Calculated properties

Crystal	Symmetry	System	Method	Remark	Result
α-Nb<sub>2</sub>C	Pnma	at a temperature of 600 K	r2SCAN meta-GGA	metallic, and in good metals electrons carry most of the heat; by r2SCAN, their part is 20 W/(m K) at 300 K; the lattice part leaves out scattering by electrons, so may be too high	κ<sub>L</sub>,a 25 W/mK; lattice thermal conductivity along the b axis 75 W/mK; κ<sub>lat</sub> (c axis) 24 W/mK
monoclinic Rb<sub>2</sub>NaCoC<sub>6</sub>N<sub>6</sub>	P2<sub>1</sub>/c	-	r2SCAN meta-GGA	-	Co rms displacement from equilibrium along a, ⟨u_a²⟩^(1/2), at 298 K 0.132 Å; RMS atomic displacement (Co, b axis, 298 K) 0.122 Å; rms vibrational amplitude of cobalt in the c direction at 298 K 0.128 Å; C rms displacement from equilibrium along a, ⟨u_a²⟩^(1/2), at 298 K 0.151 Å; RMS atomic displacement (C, b axis, 298 K) 0.143 Å; rms vibrational amplitude of carbon in the c direction at 298 K 0.149 Å
C12H4F6	C2/c	-	r²SCAN+rVV10	-	specific heat capacity at constant volume c<sub>V</sub> (T = 298 K) 0.951 J g⁻¹ K⁻¹
cubic RuZrTe	F-43m	-	r2SCAN meta-GGA	signs depend on the cell's orientation	Pockels coefficient r<sub>41</sub> -0.95 pm/V
orthorhombic WBi<sub>2</sub>O<sub>6</sub>	Pca2<sub>1</sub>	-	r2SCAN meta-GGA	-	largest thickness-shear coupling k² 42.9 %; maximum e<sub>31</sub>,f 2.44 C/m2; energy-harvesting figure of merit FOM_max 15.0 GPa
monoclinic TaSr<sub>3</sub>O<sub>6</sub>	P2<sub>1</sub>/c	-	r2SCAN meta-GGA	-	V/N 15 Å3/atom
trigonal Mn<sub>3</sub>B<sub>7</sub>O<sub>13</sub>F boracite	-	-	r²SCAN+U	-	rms vibrational amplitude of fluorine in the c direction at 298 K 0.122 Å; F RMS displacement ⊥ c at 298 K 0.093 Å
monoclinic CrCaF<sub>5</sub>	C2/c	at a temperature of 300 K	r²SCAN+U	-	third-order force as a percentage of the second-order force for classical thermal displacements 18; four-phonon scattering as a percentage of all scattering of heat-carrying phonons 30; 100 × κ<sub>C</sub>/(κ<sub>P</sub> + κ<sub>C</sub>) 18
triclinic Ag<sub>8</sub>Te<sub>3</sub>Se	P1	electrons	r²SCAN + SOC	The undoped crystal's own electrons and holes change the coefficient by 10 μV/K or more up to 10¹⁹ per cm³ at 600 K and up to 10¹⁹ at 900 K, and the second set's often at heavier doping and lower temperature too. Those values hang on the gap, and on giving electrons and holes the same relaxation time. r2SCAN usually makes a gap too narrow. HSE06 gives these bands a gap of 0.56 eV	thermoelectric power (TEP) at room temperature with doping of 1e+18 per cubic centimetre -321 uV/K; thermoelectric power (TEP) at room temperature with doping of 1e+19 per cubic centimetre -136 uV/K; thermoelectric power (TEP) at room temperature with doping of 1e+20 per cubic centimetre -33 uV/K
GePS	Pnna	at 600 K	r²SCAN+rVV10	-	cutoff frequency for 50% of the phonon heat transport in 100 nm grains 60 cm^-1; cutoff frequency for 90% of the phonon heat transport in 100 nm grains 154 cm^-1
BiCuF6	R-3	-	r2SCAN meta-GGA	may be too low, without LO-TO splitting	maximum phonon frequency 534 cm^-1
cubic Sr<sub>4</sub>P<sub>2</sub>Te	Fd-3m	-	r²SCAN+rVV10 and r²SCAN	-	electron polaron coupling constant α 1.52; electron-polaron binding energy E<sub>b</sub> 39 meV; electron polaron effective mass 0.59 mₑ; hole Fröhlich coupling constant 3.95; hole-polaron binding energy E<sub>b</sub> 106 meV; average LO phonon energy 25 meV
rhombohedral V<sub>2</sub>Mg<sub>2</sub>BaO<sub>8</sub>	R-3	-	r2SCAN meta-GGA	-	rms vibrational amplitude of barium in the c direction at 298 K 0.101 Å; Ba RMS displacement ⊥ c at 298 K 0.102 Å; rms vibrational amplitude of magnesium in the c direction at 298 K 0.094 Å; Mg RMS displacement ⊥ c at 298 K 0.073 Å; rms vibrational amplitude of vanadium in the c direction at 298 K 0.074 Å; V RMS displacement ⊥ c at 298 K 0.066 Å
Sc3Rh4In	R-3m	-	r2SCAN meta-GGA	-	ħω_p,a 2.0 eV; Drude plasma energy ħω_p in the c direction 2.2 eV
monoclinic Tb<sub>4</sub>N<sub>2</sub>Se<sub>3</sub>	C2/m	-	r2SCAN meta-GGA	without LO-TO splitting	highest Γ-point phonon frequency 652 cm^-1
LaZnPO	P4/nmm	holes	HSE06 + SOC	-	thermoelectric power (TEP) at 900 K with doping of 1e+18 per cubic centimetre 692 uV/K; thermoelectric power (TEP) at 900 K with doping of 1e+19 per cubic centimetre 494 uV/K; thermoelectric power (TEP) at 900 K with doping of 1e+20 per cubic centimetre 298 uV/K; thermoelectric power (TEP) at 900 K with doping of 1e+21 per cubic centimetre 115 uV/K